{"formula": "NiAl", "sg": "Pm-3m", "case": "randomly placed interstitial C atoms, 2.8 per 100 lattice sites, begun on the site that a learned potential chose", "xc": "r²SCAN on PBEsol geometries", "remark": "the interstitials may not be on their most stable site; many interstitials left their starting site", "change in energy per interstitial (if begun instead on the site that a DFT search chose) [eV]": 0.02}